First-principles data

gaseous OsBr, name: osmium monobromide | ωB97X-D3(BJ) | Os–Br distance 2.295 Å